{"compound": "non-defective Si–O bond near the monoclinic HfO₂(001)/amorphous SiO₂ interface", "system": "0.6 Å into the amorphous SiO2 from interface 1, total charge 0, reaction: Si-O + NH3 → Si-NH2 + H-O", "method": "r2SCAN+rVV10", "remark": "one path at one site in one model; the bonds that change differ from those named; more than one step, with one saddle converged; not checked against measurements", "relative energy of the transition state (zero: separated neutral site and NH₃ gas molecule) [eV]": 1.10}